DFT results

Calculations on the neutral O vacancy (V_O) (1-fold site) in MoCu2O5 in C2/m (32-atom cell, from the pure elements) with r2SCAN+rVV10 (remark: doubtful: it includes the strain energy of another functional's geometry) yield an E_f of 4.14 eV.

Calculations on the neutral W vacancy (V_W) (site 3 of 3) in ordered WSe1.5Te0.5 in P-6m2 (36-atom cell, from the pure elements) with TM (remark: doubtful: it includes the strain energy of another functional's geometry) yield an E_f of 5.03 eV.

Calculations on neutral interstitial H (H_i) in Sn2AlBa3O9 in P-3m1 (30-atom cell, from the pure elements) with r2SCAN+SOC (remark: doubtful: it includes the strain energy of another functional's geometry) yield an E_f of -1.70 eV.

Calculations on the neutral Sb vacancy (V_Sb) (4-fold site) in Co5Nb4Sb5 in I-4 (28-atom cell, from the pure elements) with MACE-MPA-0+D3(BJ) (machine-learned potential) yield an E_f of 4.53 eV.

Calculations on a neutral Bi-on-Sc antisite (Bi_Sc) in Bi3ScS6 in P21/m (40-atom cell, from the pure elements) with HSE06 hybrid DFT (remark: doubtful: it includes the strain energy of another functional's geometry) yield an E_f of 4.02 eV.

Calculations on a neutral Te-on-Se antisite (site 2 of 2) in KTlTeSe4 in Cm (28-atom cell, from the pure elements) with SevenNet-l3i5 (machine-learned potential) yield an E_f of 0.10 eV.

With DFT (PBEsol), we obtain for a neutral As-on-Ti antisite (As_Ti) in CrTiAs in P-62m (27-atom cell, from the pure elements) an E_f of 3.17 eV.

Calculations on the neutral As self-interstitial (As_i) in Sr2As in I4/mmm (30-atom cell, As-rich) with MS1 (remark: doubtful: it includes the strain energy of another functional's geometry) yield an E_f of -0.83 eV.

With BEEF-vdW, we obtain for neutral interstitial He (He_i) in Ag3Ba5 in Fmmm (32-atom cell, Ba-rich) (remark: doubtful: it includes the strain energy of another functional's geometry) an E_f of 0.74 eV.

Calculations on the neutral Mo vacancy (V_Mo) in MoTiS2Se2 in P3m1 (24-atom cell, from the pure elements) with HSE06+D3(BJ) (remark: doubtful: it includes the strain energy of another functional's geometry) yield an E_f of 6.13 eV.

Calculations on the neutral Zn vacancy (V_Zn) (site 2 of 2) in Zn2Cd5S7 in Cm (28-atom cell, from the pure elements) with HSE06 hybrid DFT (remark: doubtful: it includes the strain energy of another functional's geometry) yield an E_f of 5.26 eV.

With r2SCAN meta-GGA, we obtain for the neutral Ge vacancy (V_Ge) (site 2 of 4) in Pd3RhGe4 in Pm (32-atom cell, from the pure elements) an E_f of 1.69 eV.

With DFT (PBEsol), we obtain for neutral interstitial C (C_i) in RhNb4 in R-3m (35-atom cell, Nb-rich) an E_f of 0.11 eV.

With PET-MAD-S 1.6 (machine-learned potential), we obtain for the neutral Pt vacancy (V_Pt) (site 4 of 4) in Pt9HfSc2 in P4/mmm (24-atom cell, from the pure elements) an E_f of 1.87 eV.

With DFT (PBEsol), we obtain for a neutral Sb-on-Ga antisite (Sb_Ga) (next to 2 P and 2 Sb) in GaInPSb in Pmm2 (32-atom cell, from the pure elements) an E_f of 1.36 eV.

With HSE06 hybrid DFT, we obtain for the neutral Y vacancy (V_Y) (site 2 of 3) in Y5S6 in C2/m (33-atom cell, S-rich) (remark: doubtful: it includes the strain energy of another functional's geometry) an E_f of -2.95 eV.

Calculations on a neutral Mn-on-Li antisite (Mn_Li) (site 2 of 2) in MnAgLi2Cl6 in P1 (30-atom cell, from the pure elements) with PET-OMat-S (machine-learned potential) yield an E_f of 1.27 eV.

Calculations on a neutral P-on-Al antisite (P_Al) (site 3 of 3) in Al3InP3As in Cm (48-atom cell, from the pure elements) with DFT-LDA (remark: doubtful: it includes the strain energy of another functional's geometry) yield an E_f of 2.82 eV.

With PET-OMat-S (machine-learned potential), we obtain for the neutral Te vacancy (V_Te) (site 1 of 2) in Y6Si2PTe3 in C2/m (36-atom cell, from the pure elements) an E_f of 3.64 eV.

Calculations on a neutral Mn-on-V antisite in VCr2Mn3 in P4/mmm (24-atom cell, from the pure elements) with SCAN (remark: doubtful: it includes the strain energy of another functional's geometry) yield an E_f of -2.26 eV.

Calculations on the neutral O self-interstitial (O_i) in NaO2Br in P21/c (32-atom cell, from the pure elements) with DFT (PBEsol) yield an E_f of -0.35 eV.

Calculations on a neutral V vacancy in VPd2NiGe2 in P-4m2 (24-atom cell, from the pure elements) with HSE06 hybrid DFT (remark: doubtful: it includes the strain energy of another functional's geometry) yield an E_f of 0.47 eV.

Calculations on the neutral S vacancy (V_S) (site 5 of 5) in Zn5CdS5Se in Cm (36-atom cell, from the pure elements) with PET-MAD-S 1.6 (machine-learned potential) yield an E_f of 3.78 eV.

Calculations on a neutral Hf vacancy in HfMoN in P3m1 (27-atom cell, from the pure elements) with SCAN+rVV10 (remark: doubtful: it includes the strain energy of another functional's geometry) yield an E_f of 3.84 eV.

Calculations on a neutral N-on-C antisite (N_C) in Zr3HfCN3 in Pm-3m (32-atom cell, from the pure elements) with r2SCAN meta-GGA yield an E_f of -1.57 eV.

With DFT (PBEsol), we obtain for the neutral Se vacancy (V_Se) (6-fold site) in La3MgBa3Se8 in R-3m (30-atom cell, from the pure elements) an E_f of 4.78 eV.

With DFT (PBEsol), we obtain for a neutral In interstitial in Hf9TiIn2 in P4/mmm (24-atom cell, from the pure elements) an E_f of 2.50 eV.

Calculations on a neutral S-on-Te antisite (S_Te) (site 1 of 2) in TeS in P212121 (32-atom cell, S-rich) with PET-OMat-S+D3(BJ) (machine-learned potential) yield an E_f of 0.04 eV.

With HSE06 hybrid DFT, we obtain for the neutral Rh vacancy (V_Rh) in Bi4Au2Rh in C2/m (28-atom cell, from the pure elements) (remark: doubtful: it includes the strain energy of another functional's geometry) an E_f of 0.90 eV.

With r2SCAN+rVV10, we obtain for a neutral S-on-Sb antisite (S_Sb) (next to 3 S and 3 Te) in Ge2Sb4S3Te5 in Cm (42-atom cell, from the pure elements) an E_f of 1.27 eV.

Calculations on the neutral Zr vacancy (V_Zr) (10-fold site) in CoZr3Si3 in C2/m (42-atom cell, from the pure elements) with r2SCAN meta-GGA yield an E_f of 3.80 eV.

With r2SCAN meta-GGA, we obtain for the neutral O vacancy (V_O) in Al2CO in P-4m2 (32-atom cell, from the pure elements) an E_f of 6.59 eV.